Calculations on the (121) surface of NiInO3 [Pnma] with RPBE yield an adsorption energy of O by RPBE of 3.109 eV, an adsorption energy of OOH by RPBE of 4.05 eV and an adsorption energy of O less that of OOH by RPBE of -0.94 eV.

Calculations on the Mn2Co5SiB2 (110) surface [#127] with RPBE yield an adsorption energy of O by RPBE of -0.052 eV.

Calculations on the (10-2) surface of Rh7In3 [P21/m] with RPBE yield an adsorption energy of O by RPBE of 0.70 eV, an adsorption energy of CO by RPBE of -1.76 eV and an adsorption energy of O less that of CO by RPBE of 2.45 eV.

With RPBE, we obtain for the Ca2CdAs2 (130) surface [#36] an adsorption energy of O by RPBE of 0.06 eV, an adsorption energy of CO by RPBE of -0.31 eV and an adsorption energy of O less that of CO by RPBE of 0.38 eV.

Calculations on the PdAs2 (101) surface [#58] (slab: large) with RPBE yield an adsorption energy of O by RPBE of 1.424 eV, an adsorption energy of OOH by RPBE of 3.73 eV and an adsorption energy of O less that of OOH by RPBE of -2.30 eV.

With RPBE, we obtain for the TiFe (110) surface [#221] an adsorption energy of O by RPBE of -2.141 eV.

With RPBE, we obtain for the Mg2Pd5Te (010) surface [#55] an adsorption energy of O by RPBE of 0.856 eV, an adsorption energy of OOH by RPBE of 3.12 eV and an adsorption energy of O less that of OOH by RPBE of -2.26 eV.

With RPBE, we obtain for the tetragonal Mo2B (001) surface [#140] an adsorption energy of O by RPBE of -1.73 eV, an adsorption energy of C by RPBE of 0.22 eV and an adsorption energy of C less that of O by RPBE of 1.95 eV.

With RPBE, we obtain for the Pd5B2 (100) surface [#15] an adsorption energy of O by RPBE of -0.31 eV.

Calculations on the NbNiAs (210) surface [#62] with RPBE yield an adsorption energy of O by RPBE of -0.776 eV, an adsorption energy of OOH by RPBE of 2.36 eV and an adsorption energy of O less that of OOH by RPBE of -3.14 eV.

Calculations on the Ni3Ga (111) surface [#221] with RPBE yield an adsorption energy of O by RPBE of 0.368 eV.

Calculations on the Pt2Bi3Te (0001) surface [#164] (slab: large) with RPBE yield an adsorption energy of O by RPBE of 1.53 eV.

Calculations on the FeCuAl (110) surface [#129] with RPBE yield an adsorption energy of O by RPBE of -0.466 eV.

With RPBE, we obtain for the YNiGe2 (131) surface [#63] an adsorption energy of O by RPBE of -0.816 eV.

With RPBE, we obtain for the Mo5GeB2 (001) surface [#140] an adsorption energy of O by RPBE of -1.48 eV, an adsorption energy of C by RPBE of 0.52 eV and an adsorption energy of C less that of O by RPBE of 2.00 eV.

Calculations on the Mg3In (0001) surface [#194] with RPBE yield an adsorption energy of O by RPBE of -1.70 eV.